Simulation summary

At the r2SCAN level, ZnCo2Sc (Cmcm, No. 63) (remark: doubtful: it relaxed to a cell whose proportions differ from the given one's by over 8%) shows a V/N of 13.8 A^3/atom.

At the r2SCAN+D3(BJ) level, a 2D sheet of Zr2Hf3S4Se6 (Cm, No. 8) (2 layers) (remark: doubtful) shows an ionization energy of 6.10 eV.

According to HISS, a Te_i (q = 0) center in La8P3NTe4 (R-3m, No. 166) (32-atom cell) has a density of electronic states g(E) within roughly 0.4 eV on either side of the Fermi level of 0.250 states/eV per atom.

At the PBEsol level, a Ga_Ge center in Al3Au4Sr2Ge (P-4m2, No. 115) (1 in 4) shows a substitution energy of -0.29 eV.